DFT-r2SCAN gives CuNiTe4 in C2/m, monoclinic an absorption cross section per unit volume of a small sphere in water from 400 to 700 nm of 20 μm²/μm³ and an absorption cross section per unit volume of a small sphere in water from 700 to 1350 nm of 3.4 μm²/μm³.

DFT-r2SCAN gives CaLaPt2P2 in P-3m1, trigonal an absorption cross section per unit volume of a small sphere in water from 400 to 700 nm of 19 μm²/μm³ and an absorption cross section per unit volume of a small sphere in water from 700 to 1350 nm of 6.6 μm²/μm³.

DFT-r2SCAN gives Bi2O2(BO3) in Cmc21, orthorhombic an absorption cross section per unit volume of a small sphere in water from 400 to 700 nm of 9.2 μm²/μm³ and an absorption cross section per unit volume of a small sphere in water from 700 to 1350 nm of 14 μm²/μm³.

DFT-r2SCAN gives LaYGe3 in Cmcm, orthorhombic an absorption cross section per unit volume of a small sphere in water from 400 to 700 nm of 14 μm²/μm³ and an absorption cross section per unit volume of a small sphere in water from 700 to 1350 nm of 5.5 μm²/μm³.

DFT-r2SCAN gives Ru2IrGa4 in I4/mmm, tetragonal an absorption cross section per unit volume of a small sphere in water from 400 to 700 nm of 16 μm²/μm³ and an absorption cross section per unit volume of a small sphere in water from 700 to 1350 nm of 4.7 μm²/μm³.

DFT-r2SCAN gives Pd2RuTe2 in Ibam, orthorhombic an absorption cross section per unit volume of a small sphere in water from 400 to 700 nm of 14 μm²/μm³ and an absorption cross section per unit volume of a small sphere in water from 700 to 1350 nm of 5.0 μm²/μm³.

DFT-r2SCAN predicts that Cu6GaSi in P-6m2, hexagonal has an absorption cross section per unit volume of a small sphere in water from 400 to 700 nm of 23 μm²/μm³ and an absorption cross section per unit volume of a small sphere in water from 700 to 1350 nm of 2.1 μm²/μm³.

DFT-r2SCAN gives BaAu2As2 in C2/m, monoclinic an absorption cross section per unit volume of a small sphere in water from 400 to 700 nm of 14 μm²/μm³ and an absorption cross section per unit volume of a small sphere in water from 700 to 1350 nm of 11 μm²/μm³.

DFT-r2SCAN gives La3Pd6Ag2 in Im-3m, cubic an absorption cross section per unit volume of a small sphere in water from 400 to 700 nm of 16 μm²/μm³ and an absorption cross section per unit volume of a small sphere in water from 700 to 1350 nm of 4.9 μm²/μm³.

DFT-r2SCAN gives NbRuZn4 in F-43m, cubic an absorption cross section per unit volume of a small sphere in water from 400 to 700 nm of 9.2 μm²/μm³ and an absorption cross section per unit volume of a small sphere in water from 700 to 1350 nm of 3.3 μm²/μm³.

DFT-r2SCAN gives BaNi5Si2 in Immm, orthorhombic an absorption cross section per unit volume of a small sphere in water from 400 to 700 nm of 21 μm²/μm³ and an absorption cross section per unit volume of a small sphere in water from 700 to 1350 nm of 5.2 μm²/μm³.

DFT-r2SCAN predicts that NdPtGa in Pnma has an absorption cross section per unit volume of a small sphere in water from 400 to 700 nm of 21 μm²/μm³ and an absorption cross section per unit volume of a small sphere in water from 700 to 1350 nm of 5.3 μm²/μm³.

r2SCAN+rVV10 predicts that La3AsNS in P21/m, monoclinic has an absorption cross section per unit volume of a small sphere in water from 400 to 700 nm of 10 μm²/μm³ and an absorption cross section per unit volume of a small sphere in water from 700 to 1350 nm of 7.5 μm²/μm³.

DFT-r2SCAN predicts that SrIrSn2 in P21/m, monoclinic has an absorption cross section per unit volume of a small sphere in water from 400 to 700 nm of 23 μm²/μm³ and an absorption cross section per unit volume of a small sphere in water from 700 to 1350 nm of 8.5 μm²/μm³.

DFT-r2SCAN predicts that Zr3Rh2PdZnIn2 in Amm2, orthorhombic has an absorption cross section per unit volume of a small sphere in water from 400 to 700 nm of 13 μm²/μm³ and an absorption cross section per unit volume of a small sphere in water from 700 to 1350 nm of 5.0 μm²/μm³.

DFT-r2SCAN gives Sc5SbSe5 in C2/m, monoclinic an absorption cross section per unit volume of a small sphere in water from 400 to 700 nm of 9.0 μm²/μm³ and an absorption cross section per unit volume of a small sphere in water from 700 to 1350 nm of 14 μm²/μm³.